gas-phase ion-pair formation e⁻ + InMe2(nBu) → InMe2⁻ + nBu⁺ (rearranged) + e⁻ by ωB97M-V//ωB97X-D3(BJ) (remark: not checked against measurements) -> thermochemical onset at 0 K 8.29 eV
the gas-phase dissociative ionization e⁻ + SiF3(NHtBu) → SiF3 + NHtBu⁺ (rearranged) + 2 e⁻ by ωB97M-V//ωB97X-D3(BJ) (remark: not checked against measurements) -> thermochemical onset at 0 K 9.86 eV
reaction AlH2(SiH3)(g) + e⁻ → AlH2⁻(g) + SiH3(g) by CCSD(T)//ωB97X-D3(BJ) (remark: not checked against measurements) -> thermochemical onset at 0 K 1.86 eV
the gas-phase dissociative electron attachment e⁻ + AsS → As + S⁻ by ωB97M-V//ωB97X-D3(BJ) (remark: not checked against measurements) -> thermochemical onset at 0 K 1.85 eV
the gas-phase ion-pair formation e⁻ + C2Cl4 → CCl2⁺ + CCl2⁻ + e⁻, parent molecule: tetrachloroethylene by PBE0-D3(BJ)//ωB97X-D3(BJ) (remark: not checked against measurements) -> thermochemical onset at 0 K 12.39 eV
SiO + F⁻ channel of DEA to gaseous SiOF by ωB97M-V//ωB97X-D3(BJ) (remark: not checked against measurements) -> thermochemical onset at 0 K 0.14 eV
gas-phase electron-impact dissociative ionization e + CF3CHF → CF3CF⁺ + H + 2e, parent molecule: 1,2,2,2-tetrafluoroethyl radical by r2SCAN-D4//ωB97X-D3(BJ) (remark: not checked against measurements) -> thermochemical onset at 0 K 14.41 eV
dissociative electron ionisation of an isolated CF3CF2CH3 molecule giving neutral CH3CFCF3, F⁺ and 2 outgoing electrons, parent molecule: 1,1,1,2,2-pentafluoropropane by B2GP-PLYP-D3(BJ)//ωB97X-D3(BJ) (remark: this method's mean absolute error is over its lab check's limit) -> thermochemical onset at 0 K 22.34 eV
gas-phase electron-impact dissociative ionization e + SF2 → SF⁺ + F + 2e by CCSD(T)//ωB97X-D3(BJ) (remark: not checked against measurements) -> thermochemical onset at 0 K 13.91 eV
gas-phase dissociative electron attachment e⁻ + RhCp(C4H6) → Rh(C4H6) + Cp⁻, ligand: butadiene by PBE0-D3(BJ)//ωB97X-D3(BJ) (remark: not checked against measurements) -> thermochemical onset at 0 K 2.59 eV
the gas-phase ion-pair formation e⁻ + Ni(CO)2(NH3) → Ni(CO)2⁻ + NH3⁺ + e⁻ by r2SCAN-D4//ωB97X-D3(BJ) (remark: not checked against measurements; the double hybrid and the other functionals disagree) -> thermochemical onset at 0 K 10.27 eV
the gas-phase ion-pair formation e⁻ + CuCp(OH2) → Cu(OH2)⁺ + Cp⁻ + e⁻ by r2SCAN-D4//ωB97X-D3(BJ) (remark: not checked against measurements) -> thermochemical onset at 0 K 7.82 eV